Q: What does a collision-limit estimate on CCSD(T)//PBE0-D3(BJ) give for the gas-phase reaction GaMe2(OPh) → GaMe2 + OPh (remark: not checked against measurements)?
A: The log₁₀ of the upper-bound high-pressure-limit rate coefficient in s⁻¹ at 200 °C is -19.6, the log₁₀ of the upper-bound high-pressure-limit rate coefficient in s⁻¹ at 300 °C is -12.8 and the log₁₀ of the upper-bound high-pressure-limit rate coefficient in s⁻¹ at 400 °C is -8.1.

Task: estimate the HSE06 ΔSCF on r2SCAN geometries result for Ag on Hf's site in monoclinic HfO2 (space group P21/c) (charge -3, atom: Hf with 7 O at 1.93 to 2.33 Å, 3.9 Å from the defect) (remark: such values missed their lab check, which had only other elements; the frozen core may make Hf's shifts 10 to 20% too large).
Answer: Hf 4f XPS chemical shift relative to the defect-free host -0.90 eV

Task: estimate the LAK on r2SCAN geometries result for diamond-cubic Ge (Fd-3m) with 3.12% of its atoms replaced by Pb (1.4×10²¹ cm⁻³) (non-SOC calculation, ordered array of neutral impurities, host at its undoped r2SCAN lattice constants, conduction band edge defined at L) (remark: not checked against measurements).
Answer: valence-band shift ΔE$_v$ relative to the undoped crystal, aligned at the host cores 0.091 eV, remaining spectral weight at the top of the valence band 95 %, Pb contribution to the valence band maximum 5.4 %, doping-induced conduction band edge shift (aligned at the host cores) -0.003 eV, Bloch spectral weight of the CB edge 95 % and Pb contribution to the conduction band minimum 3.1 %

Q: What does r2SCAN-D4//PBE0-D3(BJ) give for the gas-phase reaction BMe3(NCMe) → BMe3 + MeCN (NCMe: acetonitrile) (remark: this method missed its lab check)?
A: The bond dissociation enthalpy at 298 K is 22.7 kJ mol⁻¹.

Task: estimate the PBE0-D3(BJ)/SMD//B3LYP-D4 with 12 explicit outer waters result for the loss of H⁺ and H$_2$O from the neutral complex [Cd(OH)$_2$(H$_2$O)$_4$] to form [Cd(OH)$_3$(H$_2$O)$_2$]⁻ in water (remark: the same calculation in ωB97M-V/SMD missed its lab check; the method's mean absolute error on like measurements is 2.2 log units).
Answer: −log K$_a$ at 25 °C 11.2

Task: estimate the PBEsol result for RhBi$_3$ (space group Pnma) (r²SCAN geometry, b < a < c setting) (remark: without dispersion, so weakly bound layers or chains may lie too far apart).
Answer: specific Sharvin conductance, (111) plane 0.398 ×10¹⁵ S/m²

Q: What does r2SCAN give for an O atom (bonded to 1 In and 2 Zn; 3.50 Å from the defect) at interstitial H (charge -1; as H on metal; nearest metals Zn at 1.6 Å, Zn at 1.7 Å, Zn at 2.5 Å, Zn at 2.9 Å and Zn at 3.1 Å) in low-density a-InGaZnO$_4$ (ρ = 5.53 g/cm³) (remark: such values missed their lab check; a learned potential made the glass; usually not the lowest form at this charge; includes a lasting rearrangement of the glass)?
A: The ¹⁷O quadrupolar coupling constant C_Q is 4.99 MHz and the quadrupolar asymmetry parameter η$_Q$ is 0.25.

Task: estimate the PBEsol result for atomic sulfur adsorbed on the (111) surface of Ag (silver) (space group Fm$\bar{3}$m) (sulfur coverage of one atom per 8.6 Å of step, on unreconstructed vicinal (332) with terraces of width 13.2 Å and close-packed B steps exposing triangular microfacets) (remark: not checked against measurements).
Answer: terrace-to-step segregation energy (lowest-energy site on each, positive for enrichment at steps) 0.23 eV, change in step energy per unit length on moving S from the terrace to the step -26 meV/Å, log10 of the step-to-terrace site occupancy ratio (most stable site of each, dilute Boltzmann estimate at 25 °C) 3.8, log10 of the step-to-terrace site occupancy ratio (most stable site of each, dilute Boltzmann estimate at 200 °C) 2.4 and log10 of the step-to-terrace site occupancy ratio (most stable site of each, dilute Boltzmann estimate at 400 °C) 1.7

Q: What does ωB97M-V/C-PCM//B3LYP-D4 give for H$_3$O⁺-assisted Si–O bond scission by HF in the titanium silicate cluster Si(OH)$_3$-OTi(OH)$_3$ in water (microsolvated by 3 additional H2O, c(preassociated etchant) = 1 mol/L, competing associative path, not the lowest path found) (remark: this method missed its lab check; the metal has fewer neighbors than in many solids, so may react far more easily than its film; the metal may hold too few waters; forms with a further bridge, which can be much lower, were left out)?
A: The activation free energy at 25 °C (largest rise from the reactants or any earlier minimum) is 46.5 kJ mol⁻¹.

Q: What does rev-vdW-DF2 give for the reaction SiCl3N(CH3)2* → N(CH3)2* + SiCl3* on Si-terminated C54-TiSi2(111) (remark: not checked against measurements)?
A: The ΔE$_r$ (each adsorbed species calculated separately) is -0.54 eV.

Task: estimate the harmonic transition-state theory on optB88-vdW//rev-vdW-DF2 result for *BH$_2$Cl → *BHCl + *H over Co(0001) (remark: the same calculation in rev-vdW-DF2 missed its lab check on barriers).
Answer: log10 k$_f$(200 °C) in s⁻¹ 11.4, log10 k$_f$(300 °C) in s⁻¹ 11.8, log10 k$_f$(400 °C) in s⁻¹ 12.1, log10 of the site-normalized backward rate constant in s⁻¹ at unit coverages, 300 °C 10.1 and log10 of the fraction of gas-phase collisions with the surface that lead to reaction at 300 °C 0.0

Q: What does ωB97X-D3(BJ) give for gaseous SnH2F2⁺ (doublet, cation of: difluorodihydridotin)?
A: The center-to-ligand d$_{min}$(Sn–H) is 1.669 angstrom, the longest Sn–H distance from the central atom to a ligand is 2.273 angstrom, the Sn–F distance (center to ligand) is 1.855 angstrom, the F-Sn-F bond angle is 108 degrees, the minimum F-Sn-H angle is 88 degrees and the widest angle at tin between Sn–F and Sn–H bonds is 125 degrees.

Task: estimate the a collision-limit estimate on ωB97M(2)//PBE0-D3(BJ) result for the gas-phase reaction AsCl2I → AsCl2 + I (remark: not checked against measurements).
Answer: log₁₀ of the upper-bound high-pressure-limit rate coefficient in s⁻¹ at 200 °C -4.4, log₁₀ of the upper-bound high-pressure-limit rate coefficient in s⁻¹ at 300 °C -0.8 and log₁₀ of the upper-bound high-pressure-limit rate coefficient in s⁻¹ at 400 °C 1.7

Task: estimate the ωB97M-V/C-PCM//B3LYP-D4 result for the attack of water that breaks the Ge–Ge bond of the SiGe cluster model Ge(GeH$_3$)(SiH$_3$)(OH)-GeH$_3$ in the aqueous phase (neat H₂O, direct path not via an adduct, 3 added explicit H₂O) (remark: this method missed its lab check; the change with temperature is unreliable; ωB97M-V's barriers for Ge and SiGe are far above those from measured etch rates).
Answer: per-bond log10 TST rate (rate in s⁻¹) in water alone at T = 80 °C -10.5 and per-bond log10 TST rate (rate in s⁻¹) in water alone at T = 160 °C -7.6

Q: What does PBEsol ΔSCF on r2SCAN+rVV10 geometries give for a surface Ti atom (bonded to 5 N, and to C of the adsorbate; 0.2 Å above the adsorbate-free surface's top heavy atom) beside intact adsorbed tricarbonyl(1,3-cyclohexadiene)ruthenium on bare TiN(100) (coverage 0.86 per nm²) (remark: its lab check passed, but had no case like this; its calibration, in a metal, may not carry over)?
A: The titanium 2p3/2 electron binding energy below the Fermi level after calibration against a single experimental peak is 454.75 eV.

Task: estimate the LDA result for Sc-substituted GaN in the layered hexagonal phase, kept flat, with Sc at 16.7% cation-site occupancy (epitaxially strained to the (0001) plane of the wurtzite phase at +2% biaxial strain, single Ga$_{40}$Sc$_8$N$_{48}$ SQS) (remark: not checked against measurements).
Answer: energy difference from the wurtzite film, E − E$_{film}$(wurtzite) 337.2 meV per formula unit

Task: estimate the rev-vdW-DF2 on r2SCAN+rVV10 geometries result for the reaction Si-O + HF → Si-F + H-O of one molecule with one Si-O bond in glassy Al$_2$SiO$_5$ (at the bond with the lowest TS energy found) (remark: barely checked against measurements; a learned potential made the glass; probably about 0.2 eV too low, to judge by coupled cluster on molecules; the search is unsure in glasses with a metal; the molecule may have easier ways to react; the attacked bond doesn't fully break).
Answer: barrier height from the molecule's lowest-energy configuration adjacent to the bond 0.08 eV

Q: What does HSE06 ΔSCF on r2SCAN+rVV10 geometries give for a surface F atom (bonded to In of the adsorbate; 1.1 Å below the adsorbate-free surface's top heavy atom) beside reacted InMe3 (split into C2H6FIn (with F from the slab, with no bond to the surface) and CH3 (on Si)) on F/Si(100)-(2×1) (1 ML, one F per dimer atom) (adsorbate coverage of 0.85 per nm²) (remark: its lab check passed, but had no case like this; other products may be lower)?
A: The F 1s core ionization energy (relative to the vacuum level of the surface with no adsorbate, calibrated using one experimental peak) is 689.30 eV.

Q: What does PBEsol give for B on Si's site in MoSi2 (space group I4/mmm) (remark: not checked against measurements)?
A: The relative formation energy of B (most stable site = 0) under extreme Mo-rich conditions, at which a native defect forms at no energy cost is 0.00 eV, the relative formation energy of B (most stable site = 0) under extreme Si-rich conditions, at which a native defect forms at no energy cost is 0.70 eV and the relative formation energy of B (most stable site = 0) at chemical potentials midway between the two limits is 0.00 eV.

Task: estimate the r2SCAN ΔSCF on r2SCAN+rVV10 geometries result for a C atom (in CHO2; bonded to H and 2 O) of reacted HCOOH (split into CHO2 (on Zr) and H (on O)) on hydroxylated monoclinic ZrO2(-111), with 4.5 bridging OH per nm² (coverage 0.75 per nm²) (remark: not checked against measurements; other products may be lower).
Answer: initial-state part of the C 1s shift (relative to C bonded to H and 2 O in gaseous HCOOH) 0.12 eV

Task: estimate the rev-vdW-DF2//r2SCAN+rVV10 result for the reaction O-H* + WF6 → O-WF5* + HF (first ligand exchange) on silanol-terminated SiO$_2$(101) in the α-cristobalite structure, α$_{OH}$ = 4.9 OH/nm² (single silanols only) (periodic surface cell, 1.63 nm²) (remark: r2SCAN+rVV10 missed its lab check on barriers).
Answer: E$_a$ from the adsorbed state 0.83 eV, apparent activation energy (TS relative to the separated reactants) 0.58 eV, reverse barrier from the adsorbed products 0.73 eV and overall activation energy, largest rise from any state to a later one, with desorption included 0.83 eV

Q: What does r2SCAN give for H interstitial close to the Ge(001)/GeO$_2$ interface (Δz = 6.3 Å into Ge from interface 1, 2 Ge bonded in the +1 state, 1 Ge in the -1 state) (remark: one site in one model; its depth differs with its charge; the same calculation in HSE06 missed its lab check)?
A: The U_eff = E(q+1) + E(q−1) − 2E(q) at q = 0 is -0.25 eV.

Task: estimate the ωB97M-V//ωB97X-D3(BJ) result for the gas-phase dissociation AlH2(nBu) → AlH2 + nBu (remark: not checked against measurements).
Answer: BDE at 0 K 3.42 eV

Task: estimate the ωB97X-D3(BJ) result for gaseous ReF6⁻ (triplet, anion of: rhenium hexafluoride).
Answer: Re Hirshfeld charge 0.64 e, lowest Hirshfeld (stockholder) charge at any one fluorine centre -0.32 e, most positive stockholder (Hirshfeld) charge of any F atom -0.25 e, Hirshfeld N$_α$ − N$_β$ for the Re atom 1.54, lowest Hirshfeld spin population (N$_α$ − N$_β$) on one F atom 0.06 and maximum Hirshfeld spin population ρ$_s$(F) 0.12